Computed values

With r²SCAN+rVV10, we obtain for Ag2AlTe4Tl (#82) an atomic volume of 32 Å^3/atom. Calculations on AlTeBr3Cl4 (R3) with r²SCAN+D4 yield an atomic volume of 32 Å^3/atom. Calculations on C6CaLu2 (#12) (ISPIN = 1) with r2SCAN yield an atomic volume of 13 Å^3/atom. With r²SCAN+rVV10, we obtain for BrCl4Y (#11) an atomic volume of 25 Å^3/atom. Calculations on C2CdNa2O6 (#148) with HSE06+D3 yield an atomic volume of 11 Å^3/atom. Calculations on BiBrTe (#156) with r²SCAN+rVV10 yield an atomic volume of 35 Å^3/atom. Calculations on Br4I2Rb2Sn (#87) with r²SCAN+rVV10 yield an atomic volume of 36 Å^3/atom. Calculations on BaPt2 (Fd-3m) with r2SCAN yield an atomic volume of 21 Å^3/atom. With r²SCAN+rVV10, we obtain for CaSnF6 (R-3) an atomic volume of 15 Å^3/atom. With r²SCAN+rVV10, we obtain for InGeTe (P-3m1) an atomic volume of 31 Å^3/atom. With r2SCAN, we obtain for CaCu2H5 (#65) an atomic volume of 8 Å^3/atom. With HSE06+D3, we obtain for HfSe2 (#164) an atomic volume of 24 Å^3/atom.